At the r²SCAN level, a Si–F defect pair (Si(Ge)–F(i)) in germanium-I (defect charge +1, lattice constants taken from experiment) shows a q_Bader(Ge) averaged over 2 atoms 2.6 Å from the defect center of -0.09 e, a QTAIM charge of a single Ge atom 2.7 Å away from the defect centre of -0.10 e, a QTAIM charge of a single Ge atom 2.8 Å away from the defect centre of 0.34 e, a q_Bader(Ge) averaged over 3 atoms 3.9 Å from the defect center of -0.01 e, a q_Bader(Ge) averaged over 4 atoms 4.0 Å from the defect center of 0.01 e and a q_Bader(Ge) averaged over 3 atoms 4.4 Å from the defect center of 0.00 e.